- PtAg8 (I4/mmm): EAM (force field) atomic volume 16.6 Å^3/atom
- Cs2PbCl2IBr (Fmm2): PET-MAD-S 1.6 (machine-learned potential) atomic volume 42.9 Å^3/atom
- monoclinic Ag2 Cs3 I1 (C2/c): r2SCAN atomic volume 56.8 Å^3/atom
- CuPSe (Pnma): PET-OMat-S (machine-learned potential) atomic volume 19.8 Å^3/atom
- rhombohedral Al4 As3 Ga1 P2 (R3m): r2SCAN+SOC atomic volume 21.9 Å^3/atom
- Ba3Sn2 (P43212): MACE-MPA-0+D3(BJ) (machine-learned potential) atomic volume 38.3 Å^3/atom
- cubic Hg1 Mg3 Se4 (P-43m): PET-OMat-S (machine-learned potential) atomic volume 27.8 Å^3/atom
- orthorhombic Be1 Hg2 S3 (Cmc2_1): PET-OMat-S (machine-learned potential) atomic volume 21.8 Å^3/atom